| Formula | Symmetry | System | Method | Remark | Result | experiment |
|---|---|---|---|---|---|---|
| RuPtAgAl | P4/nmm | - | PBEsol | - | D(E) averaged from about 0.4 eV below to about 0.4 eV above EF 0.868 states/eV per atom; spin polarization near EF -6.20 %; total energy with respect to the F-43m-ordered phase 13.76 meV per atom | - |
| WSb2 | Pnnm, orthorhombic | - | LDA (VWN) | - | D(E) averaged from about 0.2 eV below to about 0.2 eV above EF 0.806 states/eV per atom | - |
| cubic ZnTe | - | +1.5% (110) biaxial strain, out-of-plane dimension fixed | PBEsol | doubtful | static εr 12.0 | unstrained ZnTe (zincblende, F-43m): static permittivity = 10.1 (single crystal) |
| In4PAs3 | P-43m, cubic | under uniaxial strain of +1.6% in the [111] direction, other dimensions fixed | HSE06 | - | calculated band-gap energy 0.30 eV | - |
| MnNiZn2Te4 | Pmm2, orthorhombic | biaxially strained by +1% in the (001) plane | PBE | doubtful | unit cell dimension a 4.361 Å; length of lattice vector b 8.672 Å; cell length c 6.028 Å; density ρ 5.499 g/cm3; mean NN distance 2.606 Å; shortest bond length from Zn to its first coordination sphere 2.668 Å | - |
| LuNbO4 | P-4m2 | at 10 GPa | PBEsol | - | unit cell dimension a 3.483 Å; density ρ 8.878 g/cm3; mean NN distance 2.052 Å; shortest bond length from Nb to its first coordination sphere 1.999 Å; distance from niobium to the furthest atom in its first coordination sphere 1.999 Å; dilatation ΔV/V -4.617 % | - |
| FeCo2NiB2 | Fmm2 | - | TPSS | - | D(E) averaged from about 0.2 eV below to about 0.2 eV above EF 0.947 states/eV per atom; spin polarization near EF -52.68 %; highest spin moment of any atom 2.122 μ_B | - |
| WTaGeSi3 | P4mm, tetragonal | - | SCAN | - | Fermi-level density of states 0.211 states/eV per atom | - |
| SnSiO4 | P2 | - | HSE06@PBE | - | calculated band-gap energy 4.12 eV | - |
| LiZnAlF6 | P-31c, trigonal | - | PBE | - | calculated direct band gap 5.681 eV | - |
| wurtzite HgSe | - | - | r²SCAN+D4 | doubtful: it includes the strain energy of another functional's geometry | enthalpy of formation -0.22 eV atom⁻¹ | HgSe (F-43m): formation enthalpy = -10.4 kcal/mol, or -0.225 eV/atom (298 K) |
| Sn2SeTe3 | Imm2 | - | rev-vdW-DF2 | - | enthalpy of formation -0.12 eV atom⁻¹ | - |
| MnNF | Pmn21, orthorhombic | uniaxial strain ε = -2% along [001] | PBEsol | - | distance from fluorine to the furthest atom in its first coordination sphere 2.177 Å; average strain perpendicular to the loading direction 0.427 % | - |
| HfTiO4 | Pc, monoclinic | - | SevenNet-l3i5 (machine-learned potential) | doubtful | mean atomic volume 11.3 A^3/atom | - |
| Hf2MoN3 | P-3m1, trigonal | - | PBE | doubtful: it includes the strain energy of another functional's geometry | enthalpy of formation -1.30 eV atom⁻¹ | - |
| GaAl2NAs2 | P3m1 | - | PBE | - | enthalpy of formation -0.29 eV atom⁻¹ | - |
| Pd3P2S8 | P-3m1, trigonal | - | rev-vdW-DF2 | - | mh* (harmonic average over directions) 1.199 m0 | - |
| GeZr3O8 | R-3m | - | LDA | doubtful: it includes the strain energy of another functional's geometry | enthalpy of formation -3.37 eV atom⁻¹ | - |
| SnGe3Se4 | Pm, monoclinic | uniaxial strain ε = +1% along [100] | HSE06@PBE | - | calculated band-gap energy 1.13 eV | - |
| InP | P63mc | on the lattice of InAs | PBE | - | lowest Γ-point phonon frequency excluding acoustic modes (imaginary reported as negative) 56.37 cm-1 | - |
| alpha-Ti | P63/mmc, hexagonal | biaxially strained by +0.5% in the (0001) plane | PET-MAD-S 1.6 (machine-learned potential) | - | lowest Γ-point phonon frequency excluding acoustic modes (imaginary reported as negative) 116.5 cm-1 | - |
| Zn6SeSTe4 | P3 | - | r2SCAN | - | mh* (harmonic average over directions) 0.289 m0 | - |
| KNbO3 | Pm-3m, cubic | uniaxial strain ε = -2.4% along [111] | PBEsol | doubtful: the result may have an error that comes from the set-up or the analysis | effective mass of electrons 0.38 m0 | - |
| LiBr | P63/mmc | - | RPBE+D3 | - | effective mass of electrons 0.37 m0 | - |